Computed values

We ran HSE on ZnPbHgSnS4 (space group Pmm2) (remark: doubtful: the cell and its end members may not have kept one structure) and found that its mixing enthalpy with respect to Pmm2 Pb₂HgSnS₄ and Pmm2 Zn₂HgSnS₄ is 20.04 meV/atom.